r²SCAN molecular dynamics gives one impact of a neutral 25 eV Ar atom on initially bare W(110), after adding 14.2 F per nm² (incident along the normal, aimed at a point 0.1 Å from the highest atom, which is F, on a line that passes 0.08 Å from F 1.6 Å above the top and 1.37 Å from W at the top, slab at 0 K, depths below the host's highest atom, negative above it) (remark: one trajectory, not a mean) a projectile kinetic energy at 79.3 fs of 1.13 eV, a projectile kinetic energy at 106.2 fs of 1.34 eV, a projectile kinetic energy at 132.3 fs of 1.37 eV and a projectile kinetic energy at 158.2 fs of 1.40 eV.